When a Rh atom occupying a Mg lattice site (Rh$_{Mg}$) in MgO (magnesium oxide) (charge 0, spin 1/2, about D4h symmetry, nucleus: Mg with 6 O at 2.09 to 2.13 Å, 2.98 Å from the atom with the most spin, mean of 8 alike) is calculated with PBEsol on HSE06 geometries, the quadrupole coupling eQVzz/h of ²⁵Mg is 1.67 MHz and the net spin on the atom (in its Voronoi cell) is -0.001 electrons.